Within r²SCAN, hydrogen interstitial (H_i) in a-In-Ga-Zn-O with In:Ga:Zn = 1:2:1 (remark: a learned potential made the glass; the activation energy is too high, to judge by measurements) is found to have a standard deviation over samples of the long-range migration barrier from the deepest site, charge +1 of 0.18 eV. hydrogen interstitial (H_i) in a-In-Ga-Zn-O with In:Ga:Zn = 1:1:4 was studied in DD-PBE0 (remark: a learned potential made the glass; the activation energy is too high, to judge by measurements), where its standard deviation over samples of the long-range migration barrier from the deepest site, charge +1 equals 0.12 eV. Within HSE06 (relaxed in HSE06), oxygen vacancy in amorphous In–Ga–Zn–O (In:Ga:Zn = 2:1:3) (remark: a learned potential made the glass; not checked against measurements) is found to have a standard deviation over samples of the long-range migration barrier from the deepest site, charge +2 of 0.28 eV. Within DD-PBE0, H interstitial defect in amorphous InGaZnO₄ (remark: a learned potential made the glass; the activation energy is too high, to judge by measurements) is found to have a standard deviation over samples of the long-range migration barrier from the deepest site, charge +1 of 0.18 eV. Within HISS, H interstitial defect in amorphous In₂O₃ (remark: a learned potential made the glass; the activation energy is too high, to judge by measurements) is found to have a standard deviation over samples of the long-range migration barrier from the deepest site, charge +1 of 0.14 eV. oxygen vacancy in amorphous In–Ga–Zn–O (In:Ga:Zn = 1:1:2) was studied in HSE06 (relaxed in HSE06) (remark: a learned potential made the glass; not checked against measurements), where its standard deviation over samples of the long-range migration barrier from the deepest site, charge +2 equals 0.18 eV. an O vacancy in amorphous In-Zn oxide (In:Zn = 1:3) was studied in HISS (remark: a learned potential made the glass; not checked against measurements), where its standard deviation over samples of the long-range migration barrier from the deepest site, charge +2 equals 0.33 eV. an O vacancy in amorphous Ga-Zn oxide (Ga:Zn = 1:2) was studied in HSE06 (relaxed in HSE06) (remark: a learned potential made the glass; not checked against measurements), where its standard deviation over samples of the long-range migration barrier from the deepest site, charge +2 equals 0.25 eV.